First-principles data

HfS2, sheet; DFT-PBEsol; softest optical mode frequency at q = 0 (negative if unstable) 156.1 cm^-1